DFT results

Formula & Space group & Case & Functional & Remark & Result \\
\hline
bare monoclinic ZrO2(-111) & - & reaction Zr(HCOO)2* + HCOOH(g) → Zr(HCOO)3* + H* (on O) at a top Zr atom (originally bonded to 6 O), 1.33 nm² cell & r²SCAN+rVV10 & not checked against measurements; a state may be metastable & ligand-uptake reaction energy -1.75 eV \\
hydrogen-terminated Si(001)-2×1 surface with one carbon atom on the nearest equivalent top-layer site that is not bonded to the reacting site & - & reaction H* + H* → H2(g) (recombinative desorption) at the two atoms of one dimer (Si-H and Si-H), in-plane supercell area 2.36 nm² & transition-state theory on r²SCAN+rVV10 & this method missed its lab check on barriers & log10(k/s⁻¹) at 400 °C -6.1; log10(k/s⁻¹) at 600 °C -1.6; log10(k/s⁻¹) at 800 °C 1.2; log10(k/s⁻¹) at 1000 °C 3.2 \\
cubic BAs & F-43m & interstitial Ru, with the pure elements as reservoirs & r²SCAN with HSE06 band edges & a lower state may be missing; not checked against measurements & E$_{form}$ (E$_{F}$ at midgap) 4.99 eV; most stable charge state with the Fermi level at midgap 0.00 e \\
beta-Si$_{3}$N$_{4}$ & - & H$_\text{i}$–v$_\text{N}$, charge -1, spin 1/2, on the N site with 3 Si at a mean 1.74 Å, about C1 symmetry, nucleus: Si with 1 H at 1.58 Å and 3 N at 1.74 to 1.77 Å, with the most spin & HSE06 & this charge is never the stable one; the isotropic part lacks core polarization & ²⁹Si HFC A$_{xx}$ (principal value of smallest magnitude) -492 MHz; ²⁹Si hyperfine parameter A$_{2}$ (principal values ordered by magnitude) -495 MHz; largest-magnitude principal value of the ²⁹Si hyperfine tensor -590 MHz \\
La(Hf) substitutional point defect at the 180° domain wall with (010) wall plane in FE orthorhombic Pca2_1 HfO$_{2}$ & - & with the tetragonal pattern kept and the polar layers in register, at -1% biaxial strain across the polar axis, charge -1, defect at (0, 0, 0) of the non-polar parent's cell, one defect per 53 Å² of wall, wall moving with oxygen staying in its cation tetrahedron & r²SCAN+rVV10 & not checked against measurements & intrinsic domain-wall motion barrier (no defect) for the same wall area 0.213 eV \\
single Zn atom on freestanding graphene containing a V6 pore (one missing hexagon) & - & relaxed adsorbed position, 66 atoms per periodic cell of the sheet & r²SCAN+rVV10 & - & adatom-side work function 4.27 eV \\
HexSH adsorbed on bare Mo(110) & - & coverage 0.89 × 10¹⁴ cm⁻², molecular state & rev-vdW-DF2 & at best metastable, as a reacted form is lower in r2SCAN+rVV10 & shortest bond from adsorbate S to surface Mo 2.44 Å \\
Nb3B4 & Immm & r2SCAN structure, axes a < b < c & PBEsol & - & ρλ along the a axis at constant λ 8.68 ×10⁻¹⁶ Ω m²; ρλ along the b axis at constant λ 10.7 ×10⁻¹⁶ Ω m²; (ρ₀λ)_c, constant mean free path 12.3 ×10⁻¹⁶ Ω m²; ρ×λ figure of merit (constant mean free path, from the isotropic average of the conductivity tensor) 10.3 ×10⁻¹⁶ Ω m² \\
OSG (SiCOH) with two methyl groups per three Si atoms (modeled as Si$_{27}$C$_{18}$O$_{45}$H$_{54}$) & - & one Cl2 molecule, at the bottleneck of one simulation cell, centered 1.74 Å from the nearest atom of the unperturbed glass, shortest guest–host contact Cl···H 2.47 Å & r²SCAN+rVV10 & not checked against measurements; the glass is a bond-switching model; for the intact gas, which may also react with the glass; what the saddle joins is unconfirmed; a lower path may be missing; the top is approximate, as no saddle converged & bottleneck energy of the easiest permeation path through the glass, relative to the permeant in vacuum 0.32 eV; activation energy for diffusion, from the most stable site to the top of the easiest path through the glass 0.79 eV; ΔZPE (permeation barrier) 0.03 eV \\
amorphous HfO2 with 6.7 OH per nm² & - & reaction O-H* + Hf(OtBu)4 → O-Hf(OtBu)3* + tBuOH (Hf(OtBu)4 = tetrakis(tert-butoxo)hafnium) at a full inhibitor layer of bis(dimethylamino)dimethylsilane (bound by SiMe2(NMe2)2 + H* → SiC4H12N* + C2H7N; 1.7 per nm²), 1.19 nm² cell, gas at 10 Pa & transition-state theory on HSE06-D3(BJ)//r²SCAN+rVV10 & not checked against measurements; a higher saddle may lie on the way; a surface atom is drawn up, over an unknown barrier; an unconfirmed saddle; crowded by its periodic images; one patch of a glass that a learned potential made; with estimated vibrations & lg(r$_{net}$ / s⁻¹) per site, competing pathways excluded, T = 150 °C -10.8; lg(r$_{net}$ / s⁻¹) per site, competing pathways excluded, T = 250 °C -9.6; lg(r$_{net}$ / s⁻¹) per site, competing pathways excluded, T = 350 °C -9.2 \\
pre-reactive complex of the abstraction TaBr$_{5}$ + SiH$_{3}$ → TaBr$_{4}$ + SiH$_{3}$Br in the gas phase & - & calculated as a doublet & ωB97X-D3(BJ) & - & summed atomic spin populations Σρ_spin of the reactant 1 fragment 0.10 \\
amorphous phase of In-Ga-Zn-O with 1:1:2 cation stoichiometry & - & Zn atom (bonded to 4 O and 1 H; to 4 O without the defect; 1.95 Å from the defect) at an O vacancy holding one H (charge -1; as H on metal; the missing O was bonded to 2 Ga and 1 Zn; nearest metals Ga at 1.6 Å, Zn at 2.0 Å, In at 3.0 Å, Zn at 3.2 Å and Zn at 3.4 Å) & LAK on r²SCAN geometries & such values missed their lab check; a learned potential made the glass; it may ionize in a larger cell; metals trap two of the electrons, and in HSE06 such forms are almost never as stable as charge +1; includes a lasting rearrangement of the glass & zinc-67 quadrupolar coupling C_Q -20.4 MHz \\
a-InGaZnO$_{4}$ & - & O atom (bonded to 1 In and 2 Ga; 1.95 Å from the defect) at interstitial H (charge -1; as a hydroxyl; nearest metals Zn at 2.4 Å, Zn at 2.5 Å, Ga at 2.5 Å, Ga at 2.5 Å and In at 2.8 Å) & r²SCAN & such values missed their lab check; a learned potential made the glass; metals trap two of the electrons, and in HSE06 such forms are almost never as stable as charge +1 & ¹⁷O quadrupole coupling constant (C_Q) 4.72 MHz; quadrupolar asymmetry 0.24 \\
gas-phase reaction TiCpCl3 → TiCl3 + Cp & - & - & a collision-limit estimate on r²SCAN-D4//PBE0-D3(BJ) & not checked against measurements & log10 of the upper-bound first-order rate constant (s⁻¹) in the high-pressure limit at 200 °C -13.5; log10 of the upper-bound first-order rate constant (s⁻¹) in the high-pressure limit at 300 °C -7.6; log10 of the upper-bound first-order rate constant (s⁻¹) in the high-pressure limit at 400 °C -3.4 \\
F/α-cristobalite SiO$_{2}$(101) at a coverage of 4.9 nm⁻² & - & etch step (*O)3SiF + ClF3(g) → (*O)2SiF2 + *OClF2 (ClF3 breaking the Si-O back bond), A$_{cell}$ = 1.63 nm² & r²SCAN+rVV10 & so low a frequency is only rough & lower bound on the magnitude of the TS imaginary frequency 42 cm-1 \\
(di-sec-butylamino)silane adsorbed on bare Cu(111) & - & coverage 1.14 per nm², intact & rev-vdW-DF2 & - & shortest bond from adsorbate Si to surface Cu 2.41 Å \\